We ran PBE on K5CsS6 (Amm2) and found that its lowest optical phonon at the zone centre (negative if imaginary) is 55.81 cm⁻¹.